Computed values

At the r2SCAN level, an In atom (bonded to 6 O; 3.85 Å from the defect) at an O vacancy holding two H (charge +2; as one H on metal and a hydroxyl; the missing O was bonded to 2 Ga and 1 Zn; nearest metals Ga at 1.8 Å, Zn at 2.0 Å, Ga at 2.7 Å, Zn at 3.1 Å and Zn at 3.6 Å) in a-InGaZnO₄ (low density, 5.24 g/cc) (remark: such values missed their lab check, which had only other elements; a learned potential made the glass) shows a quadrupole coupling constant C_Q of ¹¹⁵In of 218 MHz and an EFG asymmetry parameter η of 0.61.

At the rev-vdW-DF2 level, the band of the N-C stretch of CH3 bonded to N (mixed with the C-C stretch of CH3 bonded to C; 2 modes per cell) at the reacting site after the step Si-H* + Hf(NEtMe)4 → Si-Hf(NEtMe)3* + HNEtMe on H–Si(100)(2×1) with one Si–H bond per dimer atom (lateral cell size 1.2 nm²) (remark: the product may have lower forms) shows a mean harmonic wavenumber weighted by IR intensity of 960 cm^-1.

According to r²SCAN+rVV10, a free-standing (100) film of 4 cation layers cut from tetragonal (P42/nmc) Hf0.5Zr0.5O2 (indexed on a 3.6 × 3.6 × 5.2 Å cell, Hf and Zr in alternate planes, bare) (remark: not checked against measurements; the film left that phase as it relaxed, and what it became depends on the search) has a mean d(M–O_3c) at the surface of 2.14 Å and an average Bader charge of 3-fold coordinated surface O of -1.31 e.

According to detailed balance with unit sticking on optB88-vdW//rev-vdW-DF2, CHICO on Ru(0001) (remark: the same calculation in rev-vdW-DF2 missed its lab check on binding energies; some starts fell apart, so it may be short-lived) has a log10 k_des (s⁻¹) at 200 °C of -14.6, a log10 k_des (s⁻¹) at 300 °C of -8.8 and a log10 k_des (s⁻¹) at 400 °C of -4.8.

At the DD-PBE0 level, nitrogen substituting for oxygen in amorphous indium gallium zinc oxide (In:Ga:Zn = 1:3:2) (3-fold O site, pre-defect bonds to Ga of 1.85/1.87/1.89 Å) (remark: a learned potential made the glass; not checked against measurements, and a related check on crystals missed; one site in one model) shows an E_c − ε(−/+) of 1.87 eV and an ε(−/+) − E_v of 1.99 eV.

According to RPBE, Cu substituting for Al at the Σ5 (310)[001] symmetric tilt grain boundary in CsCl-type NiAl (1.29 solute atoms per nm²) (remark: not checked against measurements) has a segregation energy relative to the equivalent site in bulk NiAl (negative if bound), most stable site of -0.46 eV.

According to a collision-limit estimate on CCSD(T)//PBE0-D3(BJ), the gas-phase reaction BH2(OH) → BH2 + OH (remark: not checked against measurements) has a log10 of an upper bound on the high-pressure rate constant in s⁻¹ at 200 °C of -51.6, a log10 of an upper bound on the high-pressure rate constant in s⁻¹ at 300 °C of -39.5 and a log10 of an upper bound on the high-pressure rate constant in s⁻¹ at 400 °C of -30.9.

At the r²SCAN+rVV10 on rescaled r²SCAN geometries level, O migration by the interstitial mechanism in TaC (Fm-3m) (remark: not checked against measurements) shows a classical energy barrier to three-dimensional migration (no ZPE) of 0.94 eV and an E_m for 3D diffusion (incl. r2SCAN ZPE) of 0.90 eV.

According to r²SCAN-D4//ωB97X-D3(BJ), gas-phase F⁺ formation via e⁻ + ScF → Sc + F⁺ + 2e⁻ (remark: not checked against measurements) has a thermodynamic energy threshold E_thr at 0 K of 24.06 eV.

According to scalar-relativistic Hartree-Fock, the manganese–iridium neutral-atom pair in isolation (different orbitals for different spins, lowest state found) (remark: unlike r2SCAN's) has a net number of unpaired electrons at 0.6 Å of 6, a net number of unpaired electrons at 1.5 Å of 4 and a net number of unpaired electrons at 2 Å of 4.

At the r2SCAN level, a Ga atom (neighbours O at 1.86, 1.87, 1.95 and 2.17 Å; H at 1.57 Å; nearest metal Ga at 2.85 Å; 1.58 Å from the defect) at interstitial H (charge -1; as H on metal; nearest metals Ga at 1.6 Å, Ga at 2.8 Å, Ga at 2.9 Å, Ga at 3.0 Å and Ga at 3.2 Å) in amorphous Ga₂O₃ (a-Ga₂O₃) (remark: such values missed their lab check; a learned potential made the glass; usually not the lowest form at this charge) shows a C_Q (e²qQ/h) of ⁷¹Ga of -20.7 MHz and an EFG asymmetry parameter η of 0.83.

At the ωB97X-D3(BJ) level, the gas-phase ligand-exchange reaction MoBr₄ + BH₃ → MoHBr₃ + BH₂Br shows a length of the first reactant's molybdenum–bromine bond undergoing reaction of 2.36 Å, a Mayer bond order of the first reactant's reacting molybdenum–bromine bond of 1.17, a Hirshfeld charge of Mo in the first reactant of 0.49 e, a reacting B-H bond distance in reactant 2 of 1.20 Å, a MBO of the reacting B–H bond in reactant 2 of 0.98 and a Hirshfeld (stockholder) charge of boron in the second reactant of 0.18 e.